PBEsol gives Sr substituting for Ba in BaCa2Au2 in Cmc21 (1 in 6) a N(E) within ~0.4 eV of EF of 0.712 states/eV per atom. r²SCAN predicts that the Pb_Al defect in La6Al2NO in No. 225 (substitution level 1/8) has a N(E) within ~0.4 eV of EF of 0.524 states/eV per atom. PBEsol gives the Mg_Ca defect in CaScS2 in No. 166 (substitution level 1/7) a N(E) within ~0.4 eV of EF of 0.401 states/eV per atom. LDA predicts that the Vac_Ti^0 defect (site 3 of 3) in Ti5Cu3 in No. 123 (32-atom simulation cell) has a N(E) within ~0.4 eV of EF of 1.120 states/eV per atom. r²SCAN+D3(BJ)-ATM+SOC predicts that Mg3WN3 in No. 63 (remark: doubtful: the k-mesh, or the interpolation on it, may be too coarse) has a N(E) within ~0.4 eV of EF of 0.035 states/eV per atom. HSE12s predicts that TaSn3S4Se4 in P2/m has a N(E) within ~0.4 eV of EF of 0.144 states/eV per atom. PBEsol predicts that the W_Sc defect in ScZrTe in No. 129 (substitution level 1/8) has a N(E) within ~0.4 eV of EF of 0.734 states/eV per atom. r²SCAN+D3(BJ)-ATM gives La8As5S3 in No. 166 a N(E) within ~0.4 eV of EF of 0.336 states/eV per atom.